Calculated properties

Compound  Space group  Case  Functional  Calculated VBM–CBM gap [eV]
Ba3Zr2SnO9  Cmmm, no. 65  -  r²SCAN  4.15
caesium chloride  -  (001)-oriented film, ~14 Å thick, outermost Cs replaced by Ag  GGA-PBEsol  2.14